DFT results

Y on Pd's site in amorphous Pd80Si20, mean over sites | r²SCAN (remark: not checked against measurements; a learned potential made the glass; only 1 site gave a value; sites were chosen for an easy hop of the host's atom) | binding energy to a neighboring Pd vacancy (positive = attractive): 0.65 eV